## dissociation of adsorbed SiHN(CH₃)₂ into SiN(CH₃)₂* and H* on Si-terminated NiSi₂(111)
optB88-vdW//rev-vdW-DF2 results
remark: the same calculation in rev-vdW-DF2 missed its lab check
forward activation barrier from the adsorbed reactant: 0.51 eV

## Al(CH₃)₂Br* decomposition to Al(CH₃)Br* + CH₃* on an Al-terminated γ-TiAl(110) slab
optB88-vdW//rev-vdW-DF2 results
remark: the same calculation in rev-vdW-DF2 missed its lab check; the saddle has no imaginary mode on a rigid slab
forward activation barrier from the adsorbed reactant: 0.00 eV
TS energy vs. gas-phase reactant: -1.33 eV

## elementary step SiCl(CH₃)₂* + * → SiClCH₃* + CH₃* on Ru(0001)
optB88-vdW//rev-vdW-DF2 results
remark: the same calculation in rev-vdW-DF2 missed its lab check
forward activation barrier from the adsorbed reactant: 0.38 eV

## the reaction Al(N(CH3)2)(C2H5)* → Al(C2H5)* + N(CH3)2* on Al-terminated Al3Ti(110)
rev-vdW-DF2 results
remark: this method missed its lab check
forward activation barrier from the adsorbed reactant: 0.78 eV